Computed values

When a 2D sheet of InBiPBr (biaxial in-plane strain ε = +4%) is calculated with hybrid DFT (HSE06) (remark: doubtful: the gap is so narrow that the bands may be crossed or inverted), the calculated smallest direct gap is 0.097 eV. When ordered CdSe0.25Te0.75 [Pmm2] (-4.5% biaxial (100) strain at constant perpendicular cell length) is calculated with HSE06@PBE, the calculated smallest direct gap is 1.369 eV.